First-principles data

Compound, Space group, System, Functional, Electron band mass [mₑ]
ZrP₂O₆H₂, #164, "+1.6% equibiaxial strain in (0001), other strain components zero", HSE06+D3, 0.96